Calculated properties

KTlAu4Nb2S8 in Pm was studied in HSE06, where its enthalpy of formation equals -0.6 eV/atom. BaC2N2Se2 in C2/c was studied in PET-OMat-S (machine-learned potential), where its enthalpy of formation equals -0.4 eV/atom. Within r²SCAN, Sr3PbO4 in Amm2 (remark: doubtful: it includes the strain energy of another functional's geometry) is found to have an enthalpy of formation of -2.6 eV/atom. Within N12, InPS3Se in P1 is found to have an enthalpy of formation of -0.3 eV/atom. CoPd3Si8 in Cmmm was studied in PET-OMat-S (machine-learned potential), where its enthalpy of formation equals -0.3 eV/atom. ordered Hf0.5Zr0.5SeTe in P-3m1 was studied in rVV10, where its enthalpy of formation equals -1.0 eV/atom. Within PBEsol, In4GaAlP6 in P3m1 (remark: doubtful: two programs disagree under PBEsol) is found to have an enthalpy of formation of -0.3 eV/atom. Within SevenNet-l3i5 (machine-learned potential), Ba2Ag2S2Se in C2/m is found to have an enthalpy of formation of -1.2 eV/atom. AgHg2GaTe4 in I-42m was studied in PBEsol, where its enthalpy of formation equals -0.2 eV/atom. Within r2SCAN+D4, AlB4N5 in Imm2 (remark: doubtful: it includes the strain energy of another functional's geometry) is found to have an enthalpy of formation of -1.3 eV/atom. Mg2AuZn3 in R-3m was studied in HSE06, where its enthalpy of formation equals -0.3 eV/atom. Within PBEsol, Ta3Mo2Co in P4/mmm is found to have an enthalpy of formation of -0.2 eV/atom.